Calculated properties

## a single Bi adatom at a close-packed step of Al(100)
transition-state theory on PBEsol with r2SCAN+rVV10's prefactor results
remark: the same calculation in r2SCAN+rVV10 missed its lab check on barriers; the prefactor is assumed, and may be tenfold off
rate constant k(25 °C) per path for descent of the step by the exchange mechanism: 3.7e-05 s⁻¹
rate constant k(100 °C) per path for descent of the step by the exchange mechanism: 0.080 s⁻¹
rate constant k(250 °C) per path for descent of the step by the exchange mechanism: 500 s⁻¹
rate constant k(400 °C) per path for descent of the step by the exchange mechanism: 63000 s⁻¹

## a single Nb adatom at a close-packed step of fcc Co(100)
transition-state theory on RPBE results
remark: the same calculation in r2SCAN+rVV10 missed its lab check on barriers; the adatom is metastable, as it's lower once it enters or rearranges the surface; the prefactor is assumed, and may be tenfold off
rate constant k(25 °C) per path for descent of the step by the exchange mechanism: 1700 s⁻¹
rate constant k(100 °C) per path for descent of the step by the exchange mechanism: 110000 s⁻¹
rate constant k(250 °C) per path for descent of the step by the exchange mechanism: 1.3e+07 s⁻¹
rate constant k(400 °C) per path for descent of the step by the exchange mechanism: 1.8e+08 s⁻¹

## single Sb atom adsorbed at a close-packed step of Rh(100)
transition-state theory on PBEsol results
remark: the same calculation in r2SCAN+rVV10 missed its lab check on barriers; the prefactor is assumed, and may be tenfold off
rate constant k(25 °C) per path for descent of the step by the exchange mechanism: 4.7e-14 s⁻¹
rate constant k(100 °C) per path for descent of the step by the exchange mechanism: 7.1e-09 s⁻¹
rate constant k(250 °C) per path for descent of the step by the exchange mechanism: 0.0057 s⁻¹
rate constant k(400 °C) per path for descent of the step by the exchange mechanism: 11 s⁻¹

## isolated Al(ads) at step B (triangular microfacet) of Hf(0001)
transition-state theory on r2SCAN+rVV10 with PBEsol's prefactor results
remark: this method missed its lab check on barriers; the slab's magnetism may be an artefact; the prefactor is assumed, and may be tenfold off
rate constant k(25 °C) per path for descent of the step by the exchange mechanism: 1.3e+09 s⁻¹
rate constant k(100 °C) per path for descent of the step by the exchange mechanism: 6.9e+09 s⁻¹
rate constant k(250 °C) per path for descent of the step by the exchange mechanism: 4.6e+10 s⁻¹
rate constant k(400 °C) per path for descent of the step by the exchange mechanism: 1.3e+11 s⁻¹

## one Bi adatom at the A step of Zn(0001), the step with a square microfacet
transition-state theory on RPBE with r2SCAN+rVV10's prefactor results
remark: the same calculation in r2SCAN+rVV10 missed its lab check on barriers; only a scale, as the barrier is under 3 kT
rate constant k(25 °C) per path for descent of the step by the exchange mechanism: 2.3e+11 s⁻¹
rate constant k(100 °C) per path for descent of the step by the exchange mechanism: 3.4e+11 s⁻¹
rate constant k(250 °C) per path for descent of the step by the exchange mechanism: 5.1e+11 s⁻¹
rate constant k(400 °C) per path for descent of the step by the exchange mechanism: 6.3e+11 s⁻¹

## one Sn adatom at the A step of Re(0001), the step with a square microfacet
transition-state theory on r2SCAN+rVV10 results
remark: this method missed its lab check on barriers; the prefactor is assumed, and may be tenfold off
rate constant k(25 °C) per path for descent of the step by the exchange mechanism: 1200 s⁻¹
rate constant k(100 °C) per path for descent of the step by the exchange mechanism: 74000 s⁻¹
rate constant k(250 °C) per path for descent of the step by the exchange mechanism: 8.4e+06 s⁻¹
rate constant k(400 °C) per path for descent of the step by the exchange mechanism: 1.2e+08 s⁻¹

## single Sb atom adsorbed at a close-packed step of Cu(100)
transition-state theory on r2SCAN+rVV10 results
remark: this method missed its lab check on barriers; the prefactor is assumed, and may be tenfold off
rate constant k(25 °C) per path for descent of the step by the exchange mechanism: 170 s⁻¹
rate constant k(100 °C) per path for descent of the step by the exchange mechanism: 19000 s⁻¹
rate constant k(250 °C) per path for descent of the step by the exchange mechanism: 4e+06 s⁻¹
rate constant k(400 °C) per path for descent of the step by the exchange mechanism: 7.9e+07 s⁻¹

## one Hf adatom at the A step of Pd(111), the step with a square microfacet
transition-state theory on PBEsol results
remark: the same calculation in r2SCAN+rVV10 missed its lab check on barriers; the adatom is metastable, as it's lower once it enters or rearranges the surface; the prefactor is assumed, and may be tenfold off
rate constant k(25 °C) per path for descent of the step by the exchange mechanism: 3.8e+08 s⁻¹
rate constant k(100 °C) per path for descent of the step by the exchange mechanism: 2.2e+09 s⁻¹
rate constant k(250 °C) per path for descent of the step by the exchange mechanism: 1.6e+10 s⁻¹
rate constant k(400 °C) per path for descent of the step by the exchange mechanism: 4.9e+10 s⁻¹